{"compound": "B2 TiRu", "space_group": "Pm-3m", "system": "at 6 GPa", "method": "r2SCAN meta-GGA", "average DOS within approximately ±0.2 eV of the Fermi level [states/eV per atom]": 0.233, "mean Fermi speed [10⁵ m/s]": 7.195}
{"compound": "zincblende germanium carbide", "space_group": "F4̄3m", "method": "GFN1-xTB (tight binding)", "G_VRH [GPa]": 108.5, "Young's modulus E in the Hill approximation [GPa]": 265.1, "relative energy E_rel (reference: P3m1 structure) [meV/atom]": -4.41, "Poisson's ratio (Voigt–Reuss–Hill average)": 0.222, "Vickers hardness (empirical model) [GPa]": 16.38}
{"compound": "RbPt₂S₃", "space_group": "R3̄m", "method": "MACE-MPA-0 (machine-learned potential)", "remark": "without LO-TO splitting", "highest optical phonon frequency at Γ [cm-1]": 332}
{"compound": "AlBN₂", "space_group": "P3m1", "system": "16 GPa", "method": "DFT (PBEsol)", "computed energy gap [eV]": 3.91}
{"compound": "Zr₂TiVSi₈", "space_group": "P2", "method": "MACE-MPA-0 (machine-learned potential)", "G_VRH [GPa]": 88.51, "Young's modulus E in the Hill approximation [GPa]": 221.6}
{"compound": "magnesium chromate", "space_group": "Cmcm", "system": "+2% strain along the [001] axis, no transverse cell relaxation", "method": "optB88-vdW", "orientationally averaged effective hole mass (harmonic average) [m0]": 2.079}
{"compound": "Mg₃Zn₄S₂Se₅", "space_group": "R3m", "system": "strained +1.12% in shear between [11̄00] and [0001]", "method": "DFT (PBE)", "electron effective mass m* [m0]": 0.15}
{"compound": "Ba2PbSnO6", "space_group": "P4/mmm", "system": "-0.5% biaxial strain in the (001) plane", "method": "DFT (PBE)", "remark": "doubtful", "average DOS within approximately ±0.2 eV of the Fermi level [states/eV per atom]": 0.048}
{"compound": "L12 MnNi3", "space_group": "Pm-3m", "experiment": "saturation moment per atom 1.02 μB (Cu3Au type (L1_2))", "method": "DFT (PBEsol)", "net magnetization [μB per atom]": 1.13}
{"compound": "InGa₂AsSb₂", "space_group": "I4̄m2", "system": "using the InGa₂PSb₂ cell parameters", "method": "DFT (PBEsol)", "⟨dNN⟩ [Å]": 2.574, "mean bond length between the As site and its 4 nearest neighbours [Å]": 2.498}
{"compound": "ordered ZrNCl₀.₅Br₀.₅", "space_group": "Pmm2", "system": "+1.6% biaxial (001) strain at constant perpendicular cell length", "method": "HSE06@PBE", "computed energy gap [eV]": 2.98}
{"compound": "pyrochlore lutetium pyrogermanate", "method": "DFT (PBEsol)", "ρ_calc [g/cm3]": 8.526, "⟨dNN⟩ [Å]": 1.964, "a [Å]": 9.817, "mean bond length between the Ge site and its 6 nearest neighbours [Å]": 1.903}